Cr<sub>2</sub>ZrS<sub>4</sub>(001) surface [C2/m, no. 12], 10.8 Å thin film
functional: hybrid DFT (HSE06)
remark: doubtful: it includes the strain energy of another functional's geometry
surface energy σ: 0.25 J/m²

HfTiMoNi [F-43m, no. 216], neutral Ni antisite on the Ti site, vs. pure elements, 32 atoms/cell
functional: DFT (PBEsol)
defect formation enthalpy ΔH<sub>f</sub>: 1.48 eV

VPd3 [Pm-3m], Pt substituting for Pd, 1 in 24
functional: r2SCAN+rVV10
remark: doubtful: the cells may be in different spin or electronic states, so their differences needn't come from the stated change
electronic DOS in a window of about ±0.4 eV centered on the Fermi energy: 0.943 states/eV per atom
spin polarization near the Fermi level: 54.46 %
maximum site-projected spin moment: 1.694 Bohr magnetons

Ta<sub>3</sub>In<sub>2</sub>Se<sub>6</sub> [R32, no. 155]
functional: vdW-DF3-opt1
computed band-gap energy: 0.00 eV

Ag<sub>3</sub>Cu<sub>2</sub>NiSn<sub>2</sub> [P-4m2, no. 115], substitutional Co impurity at the Ni site, 1/4 substitution
functional: DFT (r2SCAN)
electronic DOS in a window of about ±0.4 eV centered on the Fermi energy: 0.387 states/eV per atom

HfTaSe [P4/nmm, no. 129], neutral Hf monovacancy, vs. pure elements, 24 atoms/cell
functional: r2SCAN+D3(BJ)
defect formation enthalpy ΔH<sub>f</sub>: 2.82 eV

Au<sub>6</sub>GeBi<sub>2</sub>(0001) surface [P-3m1, no. 164], 12.3 Å thin film
functional: HSE12
remark: doubtful
electronic DOS in a window of about ±0.2 eV centered on the Fermi energy: 0.233 states/eV per atom

RbAg<sub>3</sub>CdC<sub>6</sub>N<sub>6</sub> [P312, no. 149], neutral C monovacancy, vs. pure elements, 34 atoms/cell
functional: DFT (r2SCAN)
defect formation enthalpy ΔH<sub>f</sub>: 3.35 eV

CsKNaI<sub>3</sub> [C2/m, no. 12]
functional: hybrid DFT (HSE06)
remark: doubtful: it includes the strain energy of another functional's geometry
excess enthalpy over a mechanical mixture of P-3m1 CsK<sub>2</sub>I<sub>3</sub> and P-3m1 CsNa<sub>2</sub>I<sub>3</sub>: 10.03 meV/atom

Ti<sub>4</sub>Mn<sub>4</sub>Co<sub>4</sub>Sn<sub>3</sub>Ge [P-43m, no. 215]
functional: hybrid DFT (HSE06)
computed band-gap energy: 1.02 eV

Zr<sub>5</sub>Ge<sub>3</sub>N [P6<sub>3</sub>/mcm, no. 193]
functional: hybrid DFT (HSE06)
c<sub>33</sub>: 290.7 GPa
c<sub>44</sub>: 95.74 GPa
ν<sub>H</sub>: 0.222

Nb2Pt3S8Se2 [P-3m1], neutral S-on-Nb antisite, 45-atom cell
functional: rMS-RPBEl
remark: doubtful: the cells may differ in a second way, such as a distortion that only some of them made, so their differences needn't come from the stated change
electronic DOS in a window of about ±0.4 eV centered on the Fermi energy: 0.245 states/eV per atom